Calculated properties

formula; space group; case; functional; remark; result
MoZn7; Fm-3m; -; PET-OMat-S (machine-learned potential); -; formation energy -0.01 eV per atom
NiAs-type AlAs; -; uniaxial [0001] strain of +2%; GFN1-xTB (tight binding); doubtful: it relaxed to a cell whose proportions differ from the given one's by over 8%; lowest optical phonon frequency at Γ (imaginary shown as negative) 106.8 1/cm